Relaxed structures from a DFT study of SiH2Cl2 adsorbed on Si-terminated CoSi2(111) precovered with 1.8 PF3 per nm²

They can include metastable forms and reference structures, such as a clean host or a free molecule. Learned potentials proposed many of the starting structures, and made any amorphous part.

A slab (Cl2Co36F6H2P2Si73), relaxed in rev-vdW-DF2 with the first 54 atoms held:
121
Lattice="11.3475 0 0 -5.6737 9.8272 0 0 0 30" pbc="T T F"
Si 0 2.184 6
Si 3.783 2.184 6
Si 7.565 2.184 6
Si -1.891 5.46 6
Si 1.891 5.46 6
Si 5.674 5.46 6
Si -3.782 8.735 6
Si 0 8.735 6
Si 3.783 8.735 6
Co 1.891 1.092 6.772
Co 5.674 1.092 6.772
Co 9.456 1.092 6.772
Co 0 4.368 6.772
Co 3.783 4.368 6.772
Co 7.565 4.368 6.772
Co -1.891 7.643 6.772
Co 1.891 7.643 6.772
Co 5.674 7.643 6.772
Si 0 0 7.544
Si 3.783 0 7.544
Si 7.565 0 7.544
Si -1.891 3.276 7.544
Si 1.891 3.276 7.544
Si 5.674 3.276 7.544
Si -3.783 6.552 7.544
Si 0 6.552 7.544
Si 3.783 6.552 7.544
Si 1.891 1.092 9.088
Si 5.674 1.092 9.088
Si 9.456 1.092 9.088
Si 0 4.368 9.088
Si 3.783 4.368 9.088
Si 7.565 4.368 9.088
Si -1.891 7.643 9.088
Si 1.891 7.643 9.088
Si 5.674 7.643 9.088
Co 0 0 9.861
Co 3.783 0 9.861
Co 7.565 0 9.861
Co -1.891 3.276 9.861
Co 1.891 3.276 9.861
Co 5.674 3.276 9.861
Co -3.783 6.552 9.861
Co 0 6.552 9.861
Co 3.783 6.552 9.861
Si 0 2.184 10.633
Si 3.783 2.184 10.633
Si 7.565 2.184 10.633
Si -1.891 5.46 10.633
Si 1.891 5.46 10.633
Si 5.674 5.46 10.633
Si -3.782 8.735 10.633
Si 0 8.735 10.633
Si 3.783 8.735 10.633
Si 1.924 3.257 12.188
Si 5.686 3.291 12.186
Si 9.447 3.254 12.187
Si -3.77 6.543 12.173
Si 3.796 6.546 12.174
Si 0.014 6.57 12.187
Si -5.663 9.818 12.174
Si -1.898 9.81 12.186
Si 1.923 9.809 12.186
Co 0.012 2.175 12.915
Co -1.879 5.452 12.914
Co 1.907 5.454 12.915
Co 3.822 2.162 12.962
Co 7.547 2.16 12.963
Co 5.685 5.483 12.965
Co -3.798 8.712 12.961
Co 3.818 8.714 12.964
Co 0.012 8.762 12.963
Si 1.898 1.085 13.691
Si 9.464 1.086 13.697
Si 0.009 4.363 13.672
Si 3.791 4.365 13.697
Si 7.573 4.364 13.696
Si -1.884 7.638 13.691
Si 1.9 7.639 13.699
Si 5.681 1.088 13.789
Si 5.679 7.64 13.763
Si -0.001 2.209 15.204
Si -1.869 5.446 15.204
Si 1.871 5.447 15.204
Si 3.804 2.171 15.274
Si 7.545 2.173 15.277
Si 5.672 5.519 15.268
Si -3.837 8.705 15.264
Si 3.833 8.705 15.267
Si -0.001 8.759 15.276
Co 1.89 1.09 15.985
Co 9.454 1.093 15.995
Co -0.001 4.369 15.983
Co 3.781 4.367 15.997
Co 7.563 4.369 15.993
Co -1.896 7.645 15.985
Co 1.889 7.644 15.998
Co 5.671 1.093 16.399
Co 5.671 7.645 16.398
Si -1.988 9.774 16.645
Si -0.002 0.122 16.672
Si -1.884 3.284 16.672
Si 1.877 3.279 16.662
Si 5.673 3.383 16.65
Si -3.682 6.495 16.673
Si -0.008 6.543 16.661
Si 3.677 6.494 16.677
Si 1.978 9.777 16.651
P 5.658 1.092 18.468
P 5.674 7.651 18.465
F 4.47 1.775 19.26
F 6.84 1.774 19.269
H 1.48 5.207 19.297
F 5.676 6.285 19.267
F -4.487 8.336 19.261
F 4.492 8.335 19.267
F -0.019 9.549 19.261
Cl 0.351 2.613 19.927
Cl -1.329 5.539 19.93
Si 0.497 4.642 20.256
H 0.868 4.853 21.674

A slab (Cl2Co36F6H2P2Si73), relaxed in rev-vdW-DF2 with the first 54 atoms held:
121
Lattice="11.3475 0 0 -5.6737 9.8272 0 0 0 30" pbc="T T F"
Si 0 2.184 6
Si 3.783 2.184 6
Si 7.565 2.184 6
Si -1.891 5.46 6
Si 1.891 5.46 6
Si 5.674 5.46 6
Si -3.782 8.735 6
Si 0 8.735 6
Si 3.783 8.735 6
Co 1.891 1.092 6.772
Co 5.674 1.092 6.772
Co 9.456 1.092 6.772
Co 0 4.368 6.772
Co 3.783 4.368 6.772
Co 7.565 4.368 6.772
Co -1.891 7.643 6.772
Co 1.891 7.643 6.772
Co 5.674 7.643 6.772
Si 0 0 7.544
Si 3.783 0 7.544
Si 7.565 0 7.544
Si -1.891 3.276 7.544
Si 1.891 3.276 7.544
Si 5.674 3.276 7.544
Si -3.783 6.552 7.544
Si 0 6.552 7.544
Si 3.783 6.552 7.544
Si 1.891 1.092 9.088
Si 5.674 1.092 9.088
Si 9.456 1.092 9.088
Si 0 4.368 9.088
Si 3.783 4.368 9.088
Si 7.565 4.368 9.088
Si -1.891 7.643 9.088
Si 1.891 7.643 9.088
Si 5.674 7.643 9.088
Co 0 0 9.861
Co 3.783 0 9.861
Co 7.565 0 9.861
Co -1.891 3.276 9.861
Co 1.891 3.276 9.861
Co 5.674 3.276 9.861
Co -3.783 6.552 9.861
Co 0 6.552 9.861
Co 3.783 6.552 9.861
Si 0 2.184 10.633
Si 3.783 2.184 10.633
Si 7.565 2.184 10.633
Si -1.891 5.46 10.633
Si 1.891 5.46 10.633
Si 5.674 5.46 10.633
Si -3.782 8.735 10.633
Si 0 8.735 10.633
Si 3.783 8.735 10.633
Si 1.924 3.257 12.188
Si 5.686 3.291 12.186
Si 9.447 3.254 12.187
Si -3.77 6.542 12.173
Si 3.796 6.546 12.174
Si 0.014 6.569 12.187
Si -5.664 9.818 12.174
Si -1.898 9.81 12.186
Si 1.923 9.809 12.187
Co 0.012 2.174 12.915
Co -1.88 5.452 12.914
Co 1.907 5.454 12.915
Co 3.822 2.162 12.962
Co 7.547 2.16 12.964
Co 5.686 5.483 12.965
Co -3.798 8.712 12.961
Co 3.818 8.714 12.964
Co 0.012 8.762 12.963
Si 1.897 1.085 13.691
Si 9.464 1.086 13.698
Si 0.009 4.363 13.672
Si 3.791 4.365 13.697
Si 7.573 4.364 13.696
Si -1.884 7.637 13.691
Si 1.9 7.639 13.698
Si 5.681 1.088 13.789
Si 5.678 7.64 13.763
Si -0.001 2.209 15.204
Si -1.87 5.446 15.204
Si 1.871 5.447 15.203
Si 3.804 2.171 15.274
Si 7.545 2.173 15.278
Si 5.672 5.519 15.269
Si -3.837 8.705 15.264
Si 3.833 8.705 15.267
Si -0.001 8.759 15.276
Co 1.89 1.09 15.985
Co 9.454 1.093 15.996
Co 0 4.369 15.983
Co 3.781 4.367 15.997
Co 7.563 4.369 15.994
Co -1.896 7.645 15.984
Co 1.889 7.644 15.998
Co 5.671 1.092 16.4
Co 5.67 7.645 16.399
Si -1.988 9.773 16.645
Si -0.001 0.121 16.672
Si -1.884 3.285 16.673
Si 1.877 3.278 16.661
Si 5.672 3.383 16.651
Si -3.682 6.495 16.673
Si -0.009 6.543 16.66
Si 3.677 6.493 16.677
Si 1.978 9.777 16.652
P 5.657 1.091 18.469
P 5.672 7.65 18.466
F 4.468 1.774 19.26
F 6.838 1.773 19.27
H 1.565 5.252 19.256
F 5.672 6.283 19.267
F -4.491 8.334 19.262
F 4.489 8.333 19.267
F -0.021 9.548 19.261
Cl 0.44 2.669 19.939
Cl -1.23 5.602 19.942
Si 0.599 4.701 20.242
H 1 4.928 21.649

A slab (Cl2Co36F6H2P2Si73), relaxed in rev-vdW-DF2 with the first 54 atoms held:
121
Lattice="11.3475 0 0 -5.6737 9.8272 0 0 0 30" pbc="T T F"
Si 0 2.184 6
Si 3.783 2.184 6
Si 7.565 2.184 6
Si -1.891 5.46 6
Si 1.891 5.46 6
Si 5.674 5.46 6
Si -3.782 8.735 6
Si 0 8.735 6
Si 3.783 8.735 6
Co 1.891 1.092 6.772
Co 5.674 1.092 6.772
Co 9.456 1.092 6.772
Co 0 4.368 6.772
Co 3.783 4.368 6.772
Co 7.565 4.368 6.772
Co -1.891 7.643 6.772
Co 1.891 7.643 6.772
Co 5.674 7.643 6.772
Si 0 0 7.544
Si 3.783 0 7.544
Si 7.565 0 7.544
Si -1.891 3.276 7.544
Si 1.891 3.276 7.544
Si 5.674 3.276 7.544
Si -3.783 6.552 7.544
Si 0 6.552 7.544
Si 3.783 6.552 7.544
Si 1.891 1.092 9.088
Si 5.674 1.092 9.088
Si 9.456 1.092 9.088
Si 0 4.368 9.088
Si 3.783 4.368 9.088
Si 7.565 4.368 9.088
Si -1.891 7.643 9.088
Si 1.891 7.643 9.088
Si 5.674 7.643 9.088
Co 0 0 9.861
Co 3.783 0 9.861
Co 7.565 0 9.861
Co -1.891 3.276 9.861
Co 1.891 3.276 9.861
Co 5.674 3.276 9.861
Co -3.783 6.552 9.861
Co 0 6.552 9.861
Co 3.783 6.552 9.861
Si 0 2.184 10.633
Si 3.783 2.184 10.633
Si 7.565 2.184 10.633
Si -1.891 5.46 10.633
Si 1.891 5.46 10.633
Si 5.674 5.46 10.633
Si -3.782 8.735 10.633
Si 0 8.735 10.633
Si 3.783 8.735 10.633
Si -1.858 3.256 12.188
Si 1.902 3.291 12.186
Si 5.665 3.256 12.187
Si 0.013 6.545 12.174
Si 3.796 6.546 12.174
Si -3.77 6.57 12.187
Si -1.861 9.809 12.186
Si 1.903 9.819 12.174
Si 5.666 9.809 12.187
Co 7.578 2.175 12.915
Co -1.878 5.452 12.914
Co 5.685 5.454 12.915
Co 0.038 2.16 12.963
Co 3.764 2.162 12.961
Co 1.904 5.484 12.963
Co 0.036 8.712 12.96
Co 3.768 8.714 12.966
Co -3.772 8.762 12.964
Si 5.682 1.086 13.689
Si 9.463 1.087 13.701
Si 0.008 4.365 13.69
Si 3.791 4.365 13.695
Si 7.572 4.363 13.675
Si -1.883 7.638 13.695
Si 5.681 7.639 13.698
Si 1.898 1.088 13.789
Si 1.897 7.641 13.762
Si 7.564 2.209 15.205
Si -1.916 5.447 15.203
Si 5.695 5.45 15.205
Si 0.022 2.17 15.276
Si 3.762 2.175 15.274
Si 1.891 5.521 15.265
Si 0.051 8.703 15.262
Si 3.731 8.709 15.27
Si -3.785 8.758 15.278
Co 5.67 1.091 15.981
Co 9.454 1.096 16.004
Co 0 4.368 15.984
Co 3.78 4.371 15.993
Co 7.562 4.369 15.988
Co -1.894 7.643 15.992
Co 5.67 7.648 15.997
Co 1.893 1.095 16.398
Co 1.886 7.645 16.398
Si 1.888 3.386 16.647
Si -1.8 9.775 16.642
Si 7.558 0.12 16.671
Si 5.68 3.283 16.667
Si 9.444 3.289 16.665
Si -0.108 6.49 16.668
Si 3.88 6.496 16.675
Si 7.56 6.541 16.674
Si 5.582 9.779 16.657
P 1.928 1.103 18.463
P 1.865 7.632 18.463
F 3.139 1.765 19.239
F 0.773 1.816 19.282
F 1.87 6.261 19.256
F 0.673 8.305 19.26
F 3.04 8.319 19.279
F -3.766 9.566 19.268
H 9.54 1.115 19.813
Cl 6.785 1.951 19.988
Cl -1.889 4.001 20.029
Si 8.757 2.133 20.549
H 8.841 2.009 22.023

A slab (Cl2Co36F6H2P2Si73), relaxed in rev-vdW-DF2 with the first 54 atoms held:
121
Lattice="11.3475 0 0 -5.6737 9.8272 0 0 0 30" pbc="T T F"
Si 0 2.184 6
Si 3.783 2.184 6
Si 7.565 2.184 6
Si -1.891 5.46 6
Si 1.891 5.46 6
Si 5.674 5.46 6
Si -3.782 8.735 6
Si 0 8.735 6
Si 3.783 8.735 6
Co 1.891 1.092 6.772
Co 5.674 1.092 6.772
Co 9.456 1.092 6.772
Co 0 4.368 6.772
Co 3.783 4.368 6.772
Co 7.565 4.368 6.772
Co -1.891 7.643 6.772
Co 1.891 7.643 6.772
Co 5.674 7.643 6.772
Si 0 0 7.544
Si 3.783 0 7.544
Si 7.565 0 7.544
Si -1.891 3.276 7.544
Si 1.891 3.276 7.544
Si 5.674 3.276 7.544
Si -3.783 6.552 7.544
Si 0 6.552 7.544
Si 3.783 6.552 7.544
Si 1.891 1.092 9.088
Si 5.674 1.092 9.088
Si 9.456 1.092 9.088
Si 0 4.368 9.088
Si 3.783 4.368 9.088
Si 7.565 4.368 9.088
Si -1.891 7.643 9.088
Si 1.891 7.643 9.088
Si 5.674 7.643 9.088
Co 0 0 9.861
Co 3.783 0 9.861
Co 7.565 0 9.861
Co -1.891 3.276 9.861
Co 1.891 3.276 9.861
Co 5.674 3.276 9.861
Co -3.783 6.552 9.861
Co 0 6.552 9.861
Co 3.783 6.552 9.861
Si 0 2.184 10.633
Si 3.783 2.184 10.633
Si 7.565 2.184 10.633
Si -1.891 5.46 10.633
Si 1.891 5.46 10.633
Si 5.674 5.46 10.633
Si -3.782 8.735 10.633
Si 0 8.735 10.633
Si 3.783 8.735 10.633
Si 7.58 0.017 12.187
Si -1.859 3.259 12.186
Si 1.902 3.268 12.173
Si 5.667 3.259 12.186
Si -0.01 6.531 12.187
Si 3.816 6.533 12.188
Si -3.771 6.567 12.187
Si -5.659 9.82 12.174
Si -1.879 9.819 12.174
Co 1.904 5.452 12.914
Co 0.012 8.728 12.915
Co 3.798 8.729 12.916
Co 0.036 2.162 12.961
Co 3.766 2.163 12.961
Co 7.578 2.211 12.961
Co -1.91 5.438 12.964
Co 5.712 5.438 12.964
Co -3.769 8.759 12.966
Si 5.681 1.087 13.688
Si 9.466 1.087 13.697
Si 0.009 4.362 13.691
Si 3.789 4.363 13.694
Si -1.882 7.64 13.701
Si 1.9 7.64 13.675
Si 5.683 7.641 13.699
Si 1.897 1.088 13.762
Si 7.571 4.364 13.789
Si 1.892 5.487 15.203
Si 0.023 8.724 15.205
Si 3.763 8.722 15.205
Si 0.051 2.153 15.263
Si 3.728 2.157 15.263
Si 7.565 2.206 15.274
Si -1.914 5.449 15.278
Si 5.694 5.449 15.277
Si -3.782 8.794 15.27
Co 5.67 1.096 15.979
Co 9.455 1.093 15.995
Co -0.002 4.368 15.985
Co 3.78 4.371 15.992
Co -1.891 7.645 16.003
Co 1.891 7.646 15.988
Co 5.675 7.643 15.998
Co 1.889 1.096 16.397
Co 7.562 4.365 16.398
Si -1.801 3.226 16.648
Si 5.575 3.222 16.642
Si 1.887 3.4 16.668
Si 0.01 6.556 16.664
Si 3.768 6.561 16.676
Si -3.783 6.656 16.657
Si -1.791 9.775 16.671
Si 1.886 9.818 16.667
Si 5.57 9.77 16.674
P 1.883 1.12 18.463
P 7.54 4.332 18.464
F 7.508 2.952 19.24
F 0.694 1.802 19.257
F 3.062 1.815 19.259
F -2.612 4.976 19.282
F 6.369 5.031 19.267
F -3.784 9.587 19.279
H -1.922 7.567 19.793
Cl 0.607 6.179 20.034
Cl 0.189 9.522 19.997
Si -0.657 7.727 20.544
H -0.823 7.714 22.016

A slab (Co36F6P2Si72), relaxed in rev-vdW-DF2 with the first 54 atoms held:
116
Lattice="11.3475 0 0 -5.6737 9.8272 0 0 0 30" pbc="T T F"
Si 0 2.184 6
Si 3.783 2.184 6
Si 7.565 2.184 6
Si -1.891 5.46 6
Si 1.891 5.46 6
Si 5.674 5.46 6
Si -3.782 8.735 6
Si 0 8.735 6
Si 3.783 8.735 6
Co 1.891 1.092 6.772
Co 5.674 1.092 6.772
Co 9.456 1.092 6.772
Co 0 4.368 6.772
Co 3.783 4.368 6.772
Co 7.565 4.368 6.772
Co -1.891 7.643 6.772
Co 1.891 7.643 6.772
Co 5.674 7.643 6.772
Si 0 0 7.544
Si 3.783 0 7.544
Si 7.565 0 7.544
Si -1.891 3.276 7.544
Si 1.891 3.276 7.544
Si 5.674 3.276 7.544
Si -3.783 6.552 7.544
Si 0 6.552 7.544
Si 3.783 6.552 7.544
Si 1.891 1.092 9.088
Si 5.674 1.092 9.088
Si 9.456 1.092 9.088
Si 0 4.368 9.088
Si 3.783 4.368 9.088
Si 7.565 4.368 9.088
Si -1.891 7.643 9.088
Si 1.891 7.643 9.088
Si 5.674 7.643 9.088
Co 0 0 9.861
Co 3.783 0 9.861
Co 7.565 0 9.861
Co -1.891 3.276 9.861
Co 1.891 3.276 9.861
Co 5.674 3.276 9.861
Co -3.783 6.552 9.861
Co 0 6.552 9.861
Co 3.783 6.552 9.861
Si 0 2.184 10.633
Si 3.783 2.184 10.633
Si 7.565 2.184 10.633
Si -1.891 5.46 10.633
Si 1.891 5.46 10.633
Si 5.674 5.46 10.633
Si -3.782 8.735 10.633
Si 0 8.735 10.633
Si 3.783 8.735 10.633
Si 1.924 3.257 12.188
Si 5.685 3.29 12.186
Si 9.448 3.255 12.187
Si -3.768 6.543 12.174
Si 3.795 6.545 12.175
Si 0.014 6.569 12.187
Si -5.662 9.82 12.175
Si -1.898 9.81 12.187
Si 1.922 9.809 12.187
Co 0.012 2.176 12.917
Co -1.878 5.452 12.916
Co 1.904 5.453 12.917
Co 3.821 2.162 12.962
Co 7.547 2.161 12.963
Co 5.686 5.483 12.963
Co -3.797 8.713 12.962
Co 3.818 8.714 12.962
Co 0.012 8.762 12.963
Si 1.898 1.086 13.694
Si 9.465 1.086 13.696
Si 0.008 4.363 13.681
Si 3.791 4.365 13.695
Si 7.574 4.364 13.695
Si -1.884 7.637 13.694
Si 1.901 7.638 13.696
Si 5.68 1.088 13.79
Si 5.679 7.64 13.762
Si 0 2.211 15.206
Si -1.867 5.446 15.206
Si 1.868 5.446 15.206
Si 3.802 2.173 15.274
Si 7.545 2.174 15.276
Si 5.673 5.519 15.266
Si -3.835 8.706 15.265
Si 3.833 8.706 15.264
Si -0.001 8.757 15.276
Co 1.89 1.093 15.991
Co 9.454 1.093 15.993
Co -0.001 4.369 16
Co 3.782 4.368 15.993
Co 7.562 4.369 15.991
Co -1.894 7.645 15.99
Co 1.89 7.645 15.994
Co 5.671 1.093 16.396
Co 5.671 7.645 16.394
Si 5.672 3.383 16.647
Si -1.986 9.775 16.645
Si 1.978 9.777 16.648
Si -0.003 0.12 16.669
Si -1.887 3.283 16.673
Si 1.88 3.282 16.674
Si -3.684 6.495 16.669
Si -0.004 6.544 16.673
Si 3.678 6.494 16.67
P 5.661 1.094 18.466
P 5.673 7.65 18.462
F 4.474 1.777 19.256
F 6.844 1.777 19.262
F 5.675 6.284 19.26
F -4.489 8.334 19.255
F 4.491 8.334 19.261
F -0.015 9.552 19.257
